Calculated properties

DFT-r2SCAN run on Hf2TiNi3PdAs4 in Pm finished: states at the Fermi level per eV per atom of its element (Hf 5d) = 0.20, states at the Fermi level per eV per atom of its element (Ti 3d) = 0.41, states at the Fermi level per eV per atom of its element (Ni 3d) = 0.17, states at the Fermi level per eV per atom of its element (Pd 4d) = 0.072, states at the Fermi level per eV per atom of its element (As 4s) = 0.005, states at the Fermi level per eV per atom of its element (As 4p) = 0.065